DFT results

Ag2Nb4O11 (R3c, no. 161) by r2SCAN (remark: elastically unstable) => second-order elastic constant C11 203 GPa, second-order elastic constant C12 209 GPa, second-order elastic constant C13 95.4 GPa, second-order elastic constant C33 222 GPa, second-order elastic constant C44 13.4 GPa, second-order elastic constant C14 14.1 GPa
C6H4F2 (P2_1/c, no. 14) by r2SCAN+rVV10 => B/G ratio 2.82, longitudinal speed of sound 3.15 km/s, shear sound velocity 1.54 km/s, Debye-averaged speed of sound 1.73 km/s, θ_D 241 K, κ_ph,min 0.76 W/(m K)
KAg5F8 (P1, no. 1) by r2SCAN => formation energy relative to the convex hull 28 meV atom⁻¹, atomisation energy per atom 3.08 eV per atom, density 5.71 g/cm^3
Sc4Cu2AuAl (R-3m, no. 166) by r2SCAN (remark: metallic, and in good metals electrons carry most of the heat) => B/G ratio 2.39, longitudinal speed of sound 4.97 km/s, shear sound velocity 2.58 km/s, Debye-averaged speed of sound 2.88 km/s, θ_D 326 K, κ_ph,min 0.81 W/(m K)
LiAgMoCl6 (P-31c, no. 163) by r2SCAN+U => magnetic moment on the molybdenum atom 1.47 μB
La8CoPdPt2 (P2/m, no. 10) by r2SCAN => magnetic polarization J 0.019 T, Fermi-level spin polarization 1 %
Ca3Al3TaSi2O14 (P321) by r2SCAN + spin-orbit coupling => E_g (r2SCAN+SOC) 5.23 eV
Rh2CuZn (P4/mmm) by r2SCAN => magnetic moment on the rhodium atom 0.40 μB, magnetic moment on the copper atom 0.20 μB
Ca5Rh3 (P6_3/mcm, no. 193) by r2SCAN => avg. Bader charge (Ca) 1.23 e, avg. Bader charge (Rh) -2.05 e
BiRh3Te5 (P2/m) by r2SCAN => principal component of the electric field gradient at the bismuth site 62.6 ×10²¹ V/m², asymmetry parameter of the electric field gradient at Bi 0.28, magnitude of the Bi quadrupole coupling constant 639 MHz, maximum bismuth nuclear quadrupole resonance (NQR) frequency 106 MHz
K3TiF6 (P-1, no. 2) by r2SCAN+U => valence band edge splitting ΔE_v between spin channels 4.61 eV, energy of the other spin channel's band edge above the conduction band minimum 0.64 eV
Tl3AgCr4O14 (C2/c, no. 15) by r2SCAN => mean atomic volume 15.8 A^3/atom